Simulation summary

Fe₆Ge₃LuSi₃ (P6̄m2, #187) (+0.8% uniaxial strain along [0001]) was studied in MS2, where its density of states within about 0.4 eV of the Fermi energy equals 0.509 states/eV per atom, its spin polarisation in the vicinity of the Fermi level equals -27.78 % and its largest atomic spin magnetic moment equals 1.448 μ_B.

Within PBE+D3(BJ), BiSbSeTe₂ (C2/m, #12) (C2/m order with 67% unlike pairs) is found to have a relative energy taking the C2/m atomic ordering with 56% unlike-species pairs as zero of 0.825 meV per atom.

Within DFT-PBE, hexagonal Cl₃CsMg (P6₃/mmc, #194) (-3.6% biaxial strain in the (0001) plane) is found to have a static dielectric constant of 7.7.

Ga₂RuSc₄Zn (R3̄m, #166) (-0.75% uniaxial strain along [0001]) was studied in DFT-PBEsol, where its avg. transverse strain ε_T equals 0.142 %.